Simulation summary

BeMg2ZnSeTe3 [Amm2, No. 38] | HSE06 hybrid DFT | compression modulus 47 GPa
Mo3GaC2 [P6_3/mmc, No. 194] | GGA-PBEsol | compression modulus 238 GPa
AlNb2Ru3 [P4/mmm, No. 123] | PET-OMat-S (machine-learned potential) | compression modulus 220 GPa
Hf2Rh [P-3m1, No. 164] | SevenNet-l3i5 (machine-learned potential) | compression modulus 106 GPa
ZrNiCuAl [P-6m2, No. 187] | EAM (force field) | compression modulus 106 GPa
Na2MoO2Se2 [C2/c, No. 15] | GGA-PBEsol | compression modulus 12 GPa
Sc6Ir3Cu2Ag [Immm, No. 71] | PET-OMat-S (machine-learned potential) | compression modulus 122 GPa
MgO [P4_2/mnm, No. 136] | PET-OMAD-S (machine-learned potential) | compression modulus 108 GPa [expt.: MgO (phase not stated): bulk modulus 163.9 GPa (single crystal, 173 K, from single-crystal elastic constants)]
Ta3Mo2WB6 [C2, No. 5] | PET-OMat-S (machine-learned potential) | compression modulus 289 GPa
Cd2Si2PSbAs2 [C2, No. 5] | SG4 | compression modulus 67 GPa
BaMgPtGe2 [I-4m2, No. 119] | GGA-PBEsol | compression modulus 71 GPa
Ba2OPo [P4/nmm, No. 129] | HSE06 hybrid DFT | compression modulus 35 GPa
Pt4In7Sn [P-43m] | PET-OMAD-S (machine-learned potential) | compression modulus 98 GPa
WCo3AlCu [I4/mmm, No. 139] | r2SCAN meta-GGA (remark: doubtful) | compression modulus 175 GPa
Cs2Na3LiAs2 [Pm, No. 6] | PET-OMat-S (machine-learned potential) | compression modulus 13 GPa
MgYNi2P2 [P-3m1, No. 164] | SevenNet-l3i5 (machine-learned potential) | compression modulus 102 GPa
Zr2Sn2PtS10 [P-3m1, No. 164] | rVV10 | compression modulus 40 GPa
SnPbSi [P3m1, No. 156] | GGA-PBEsol | compression modulus 44 GPa
K3RbPd2O4 [Cm] | GGA-PBEsol | compression modulus 60 GPa
KCu3S2 [P-3m1] | PET-OMAD-S (machine-learned potential) | compression modulus 19 GPa
CsLiHgTe2 [Cmme, No. 67] | PET-MAD-S 1.6 (machine-learned potential) | compression modulus 14 GPa
Ti3Ru [Cmcm] | PET-MAD-S 1.6 (machine-learned potential) | compression modulus 142 GPa
SiN3Cl [P2_1/m, No. 11] | r2SCAN meta-GGA | compression modulus 8 GPa
defect chalcopyrite HgAl2Te4 | GGA-PBEsol | compression modulus 30 GPa
La2YNi2 [Cmmm, No. 65] | MACE-MPA-0 (machine-learned potential) | compression modulus 50 GPa
Hg3Zn3S4Te2 [Cm, No. 8] | Stillinger-Weber (force field) | compression modulus 73 GPa
ordered ZnSe0.75Te0.25 [I-42m, No. 121] | GGA-PBEsol | compression modulus 61 GPa
ordered Sn0.25Si0.75 [P-6m2, No. 187] | PET-OMAD-S (machine-learned potential) | compression modulus 70 GPa
ordered In0.5Ga0.5S [I4/mcm, No. 140] | GGA-PBEsol | compression modulus 39 GPa
ordered Hg0.5Cd0.5S [P3m1, No. 156] | GGA-PBEsol | compression modulus 61 GPa
Ca2Co3Au [R-3m, No. 166] | GGA-PBEsol | compression modulus 104 GPa
NaNiCl3 [R-3] | GGA-PBEsol | compression modulus 36 GPa